First-principles data

Task: estimate the GAM result for CaPdAl₂Ge (#107).
Answer: formation energy per atom -0.22 eV/atom